* Bi-doped Σ9 (114)[1-10] symmetric tilt grain boundary in bcc Mo, solute on the Mo site 1.5 Å away from the interface plane, boundary area of 0.84 nm² per solute atom: r²SCAN (remark: this method missed its lab check) segregation energy relative to a substitutional site in bulk Mo (negative = favorable segregation) -0.71 eV